Simulation summary

Q: What does DD-PBE0 on HSE06 geometries give for C on Si's site next to C on Si's site in α-quartz SiO2 (P3221) (charge +1, spin 1/2, about C1 symmetry, nucleus: C with 3 O at 1.27 to 1.28 Å, part of the defect, 3.99 Å from the atom with the most spin)?
A: The ¹³C isotropic hyperfine parameter a_iso is 0.00 MHz, the anisotropic ¹³C HFC A_aniso (A∥ = A_iso + 2A_aniso) is 0.30 MHz and the Voronoi atomic spin population ρ is 0.000 electrons.

Task: estimate the r2SCAN on HSE06 geometries result for the O–N complex (Oᵢ–Nᵢ) in 4H-SiC (4H polytype, charge +2, spin 1/2, about Cs symmetry, nucleus: C with 1 N at 1.43 Å, 1 O at 1.43 Å and 2 Si at 1.90 Å, 1.43 Å from the atom with the most spin) (remark: in a test radical the isotropic part was over 25% off the all-electron value).
Answer: ¹³C isotropic hyperfine parameter a_iso -6.64 MHz and anisotropic ¹³C HFC A_aniso (A∥ = A_iso + 2A_aniso) 12.5 MHz

Task: estimate the DD-PBE0 on HSE06 geometries result for the C interstitial (Cᵢ) in monoclinic HfO₂ (P2₁/c, no. 14) (charge -1, spin 1/2, about C1 symmetry, nucleus: C with 1 O at 1.43 Å and 3 Hf at 2.17 to 2.51 Å, part of the defect and with the most spin) (remark: this charge is never the stable one).
Answer: ¹³C isotropic hyperfine parameter a_iso 40.5 MHz, anisotropic ¹³C HFC A_aniso (A∥ = A_iso + 2A_aniso) 56.1 MHz and Voronoi atomic spin population ρ 0.592 electrons

Task: estimate the hybrid DFT (HSE06) result for substitutional Cl (Cl_C) in cubic diamond (C) (charge +2, spin 1/2, about C3v symmetry, nucleus: C with 4 C at 1.48 to 1.55 Å, 1.48 Å from the atom with the most spin, mean of 3 alike).
Answer: ¹³C isotropic hyperfine parameter a_iso -20.9 MHz, anisotropic ¹³C HFC A_aniso (A∥ = A_iso + 2A_aniso) 0.90 MHz, Voronoi atomic spin population ρ -0.005 electrons, s-orbital spin population in the atom's PAW sphere -0.003 electrons and p-projected spin magnetization within the atom's PAW sphere -0.014 electrons

Task: estimate the r2SCAN on HSE06 geometries result for the vacancy–C complex (V_N–C_N) in AlN (charge +3, spin 1/2, about Cs symmetry, nucleus: C with 4 Al at 1.89 to 2.08 Å, part of the defect and with the most spin) (remark: in a test radical the isotropic part was over 25% off the all-electron value).
Answer: ¹³C isotropic hyperfine parameter a_iso 71.5 MHz and anisotropic ¹³C HFC A_aniso (A∥ = A_iso + 2A_aniso) 55.4 MHz

Task: estimate the r2SCAN on HSE06 geometries result for C on the O site (C_O) in α-Al₂O₃ (R-3c, no. 167) (charge -1, spin 1/2, about C2 symmetry, nucleus: C with 4 Al at 1.88 to 1.97 Å, part of the defect and with the most spin) (remark: in a test radical the isotropic part was over 25% off the all-electron value).
Answer: ¹³C isotropic hyperfine parameter a_iso 79.1 MHz and anisotropic ¹³C HFC A_aniso (A∥ = A_iso + 2A_aniso) 66.0 MHz

Q: What does r2SCAN on HSE06 geometries give for the Zn–C complex (Zn_Si–C_Si) in Si (charge 0, spin 1, about C3v symmetry, nucleus: C with 3 Si at 1.95 Å and 1 Zn at 2.08 Å, part of the defect, 4.04 Å from the atom with the most spin) (remark: in a test radical the isotropic part was over 25% off the all-electron value)?
A: The ¹³C isotropic hyperfine parameter a_iso is -0.89 MHz and the anisotropic ¹³C HFC A_aniso (A∥ = A_iso + 2A_aniso) is -0.79 MHz.

Q: What does hybrid DFT (HSE06) give for the H–C complex (Hᵢ–C_O) in baddeleyite (ZrO₂) (charge 0, spin 1/2, on the O site with 3 Zr at a mean 2.09 Å, about C1 symmetry, nucleus: C with 1 H at 1.10 Å and 3 Zr at 2.20 to 2.33 Å, part of the defect and with the most spin) (remark: this charge is never the stable one)?
A: The ¹³C isotropic hyperfine parameter a_iso is 50.2 MHz, the anisotropic ¹³C HFC A_aniso (A∥ = A_iso + 2A_aniso) is 62.9 MHz, the Voronoi atomic spin population ρ is 0.686 electrons, the s-orbital spin population in the atom's PAW sphere is 0.020 electrons and the p-projected spin magnetization within the atom's PAW sphere is 0.357 electrons.